Computed values

Formula & System & Theory & Remark & XPS chemical shift ΔEb of the O 1s level relative to its mean in the defect-free film [eV] \\
\hline
non-crystalline In–Ga–Zn oxide with [In]:[Ga]:[Zn] = 1:4:1 & O atom (neighbours Ga at 1.80 Å (which has 4 O), Ga at 1.81 Å (4 O), Ga at 2.00 Å (4 O); 2.34 Å from the defect) at interstitial H (charge -1; as H on metal; nearest metals Ga at 1.6 Å, Zn at 1.8 Å, Ga at 2.8 Å, Ga at 2.9 Å and Ga at 3.0 Å) & HSE06 ΔSCF on r2SCAN geometries & not checked against measurements; a learned potential made the glass; usually not the lowest form at this charge; without the cell's charged background, about 0.2 eV higher per unit of positive charge & -0.14 \\